Simulation summary

With HSE06 on r2SCAN geometries, we obtain for a Ga atom (bonded to 4 O; 3.49 Å from the defect) at an O vacancy holding two H (charge 0; as two H on metals; the missing O was bonded to 2 Ga and 1 Zn; nearest metals Ga at 1.7 Å, Ga at 1.9 Å, Zn at 2.0 Å, Zn at 3.8 Å and In at 3.9 Å) in non-crystalline InGaZnO4 (remark: such values missed their lab check; a learned potential made the glass) a quadrupole coupling C_Q of ⁷¹Ga of 11.4 MHz.